First-principles data

Crystal; Functional; Remark; pKa (25 °C)
reaction [Fe(NH3)3(H2O)3]³⁺ ⇌ [Fe(NH3)3(OH)(H2O)2]²⁺ + H⁺ in aqueous solution; PBE0-D3(BJ)/SMD//B3LYP-D4 with no outer waters and a literature proton hydration energy; "the same calculation in ωB97M-V/SMD missed its lab check; the method's mean absolute error on like measurements is 4.1 log units"; -2.7